Calculated properties

- tetragonal Fe4Pd3Ni (space group I4/mmm): LDA (VWN) electronic DOS in a window of about ±0.2 eV centered on the Fermi energy 0.678 states/eV per atom, near-EF spin polarization -49.30 %, maximum site-projected spin moment 2.790 μ_B
- La2CrCu3P4 (space group P-4m2): rMGGAC (remark: doubtful) electronic DOS in a window of about ±0.2 eV centered on the Fermi energy 0.632 states/eV per atom
- orthorhombic Ru5Ni (space group Cmmm): DFT (LDA) electronic DOS in a window of about ±0.2 eV centered on the Fermi energy 0.997 states/eV per atom
- Cr3N2 (space group R-3c): DFT-HSE06 electronic DOS in a window of about ±0.2 eV centered on the Fermi energy 0.531 states/eV per atom
- tetragonal Co2ZrSi2 (space group I4/mmm), -3% [100] uniaxial strain: TPSS electronic DOS in a window of about ±0.2 eV centered on the Fermi energy 0.459 states/eV per atom
- α-CTa2 (space group P-3m1), at a pressure of 5 GPa: DFT-PBEsol electronic DOS in a window of about ±0.2 eV centered on the Fermi energy 0.234 states/eV per atom, mean Fermi speed 4.452 10⁵ m/s
- tetragonal AgCo4 (space group I4/m), (001) plane strained biaxially by -1.5%: DFT (LDA) electronic DOS in a window of about ±0.2 eV centered on the Fermi energy 0.975 states/eV per atom, near-EF spin polarization -66.40 %, maximum site-projected spin moment 1.616 μ_B
- trigonal TaPt2S2Se4 (space group P3m1), in the unit cell of TaSn2S2Se4: rev-vdW-DF2 electronic DOS in a window of about ±0.2 eV centered on the Fermi energy 0.301 states/eV per atom
- CsCl-type cobalt monosilicide, -1% [111] uniaxial strain: DFT-PBEsol electronic DOS in a window of about ±0.2 eV centered on the Fermi energy 0.900 states/eV per atom, mean Fermi speed 2.449 10⁵ m/s, near-EF spin polarization -53.97 %, maximum site-projected spin moment 0.466 μ_B, strain energy Es 0.751 meV atom⁻¹, tension-positive uniaxial stress -2.230 GPa
- rhombohedral ordered Hf0.5Zr0.5TaN2 (space group R3m): DFT-PBEsol electronic DOS in a window of about ±0.2 eV centered on the Fermi energy 0.376 states/eV per atom
- orthorhombic Ga3As2Sb (space group Immm), in the unit cell of In3As2Sb: rev-vdW-DF2 electronic DOS in a window of about ±0.2 eV centered on the Fermi energy 0.653 states/eV per atom
- rhombohedral Li4Zn3 (space group R-3m), C2/m before relaxation: DFT-r2SCAN electronic DOS in a window of about ±0.2 eV centered on the Fermi energy 0.322 states/eV per atom, ΔE (vs. I4/mmm phase) -65.06 meV atom⁻¹
- cubic MgAu2Ga (space group Fm-3m): PBEsol+SOC electronic DOS in a window of about ±0.2 eV centered on the Fermi energy 0.291 states/eV per atom, mean Fermi speed 10.60 10⁵ m/s
- rhombohedral MgLa2CoO6 (space group R-3), +1.6% [0001] uniaxial strain: SOGGA11 electronic DOS in a window of about ±0.2 eV centered on the Fermi energy 0.596 states/eV per atom, near-EF spin polarization -99.81 %, maximum site-projected spin moment 0.749 μ_B, strain energy Es 1.461 meV atom⁻¹, tension-positive uniaxial stress 3.102 GPa
- BaCa2Zn2Ga2 (space group R-3m): rSCAN electronic DOS in a window of about ±0.2 eV centered on the Fermi energy 0.407 states/eV per atom
- AuIn2 (space group Fm-3m), +1.5% uniaxial strain along [111], other dimensions held: WC electronic DOS in a window of about ±0.2 eV centered on the Fermi energy 0.347 states/eV per atom, mean Fermi speed 11.54 10⁵ m/s